{"formula": "amorphous SiO₂ surface bearing 4.1 OH groups per nm²", "case": "reaction CCTBA → Co2(CO)5(C6H10)* + CO (CCTBA = dicobalt hexacarbonyl tert-butylacetylene), supercell area 1.45 nm², p_gas = 10 Pa", "xc": "transition-state theory on rev-vdW-DF2//r²SCAN+rVV10", "remark": "this method missed its lab check on sticking probabilities; a lower path may exist; one patch of a glass that a learned potential made; the saddle may be that of another motion; the slab has a lower form", "log₁₀ of the net reaction rate per surface site (s⁻¹) at 150 °C, side reactions ignored": -11.0, "log₁₀ of the net reaction rate per surface site (s⁻¹) at 250 °C, side reactions ignored": -9.0, "log₁₀ of the net reaction rate per surface site (s⁻¹) at 350 °C, side reactions ignored": -7.6, "log₁₀ of the net reaction rate per surface site (s⁻¹) at 450 °C, side reactions ignored": -6.6}